Simulation summary

| crystal | symmetry | system | method | remark | result | experiment |
|---|---|---|---|---|---|---|
| triclinic Tl2WO4 | P-1, no. 2 | - | r2SCAN+U, of the electrons alone, at long wavelengths | - | refractive index n 2.248; Δn 0.138 | Tl2WO4 (phase not stated): refractive index = 2.08 (at 589 nm) |
| Rb5SnO3 | C2/m | (021) surface | r2SCAN+rVV10 | perhaps lowered by a distortion | specific surface energy 0.2 J/m² | - |
| monoclinic CuNbO3(111) | C2/m, no. 12 | - | DFT-r2SCAN | perhaps lowered by a distortion | specific surface energy 0.6 J/m² | - |
| monoclinic Sr2GaS3 | C2/m, no. 12 | - | r2SCAN+rVV10 | - | volumetric mass density 3.54 g/cc; decomposition energy ΔEd (compound minus competing phases) 72 meV atom⁻¹; cohesive energy (E_coh) 4.54 eV per atom | - |